First-principles data

[r2SCAN] CaPtSi(2 1 1) surface in P213, #198: surface energy = 1.3 J/m2
[Boltzmann equation in PBEsol] iron diarsenide in Pnnm, #58: mean lattice thermal conductivity at 300 K by the Boltzmann equation in PBEsol = 38.22 W/(m K)
[r²SCAN+rVV10] Ca2BiCl in R-3m, #166: lowest optical vibration at Γ = 54 cm⁻¹, highest vibration at Γ, with the longitudinal shift = 207 cm⁻¹
[r2SCAN] L10 TiGa: magnetic moment = 0.0 μB/atom
[r²SCAN+rVV10] KZnSb in P63/mmc: bulk modulus = 30 GPa
[r2SCAN] orthorhombic platinum silicide: bulk modulus = 189 GPa
[r2SCAN] SrNiH3 in Pm-3m, #221: formation energy = -0.5 eV/atom
[r2SCAN] LiBaSb in P63/mmc: magnetic moment = 0.0 μB/atom